compound	space group	system	theory	remark	result
W4S3Se5	Cm	uniaxial [010] strain of +1.5%	PBE+D3(BJ)	-	volume 19.1 Å³ per atom
ZrSSe	P3m1	-	PBE+D3(BJ)	-	volume 23.0 Å³ per atom
MnFeNi	Cm	-	DFT-PBE	-	lattice constant a 4.331 Å; lattice constant b 2.501 Å; lattice constant c 6.097 Å; density 8.522 g/cm³; mean distance to the nearest neighbour 2.450 Å; β of the conventional cell 90.81 °
NiCuAl2	P4/mmm	-	EAM (force field)	doubtful: it relaxed to a cell whose proportions differ from the given one's by over 8%	lowest optical phonon at the zone centre (negative if imaginary) -80.47 cm⁻¹